Computed values

When a sheet of HfSTe (two layers, parallel, Te over Hf) is calculated with DFT (LDA), the electronic density of states near the Fermi level (within about 0.2 eV) is 0.250 states/eV per atom and the bilayer binding energy is 0.172 J m⁻².
We ran DFT (LDA) on an atomically thin sheet of TaS2 (double layer, interlayer rotation 180°, S–S eclipsed across the interface) and found that its electronic density of states near the Fermi level (within about 0.2 eV) is 0.759 states/eV per atom.
We ran PBE+D3(BJ) on an atomically thin sheet of NbS2 (bilayer, 180° twist, S on top of Nb) and found that its electronic density of states near the Fermi level (within about 0.2 eV) is 0.851 states/eV per atom and its bilayer binding energy is 0.501 J m⁻².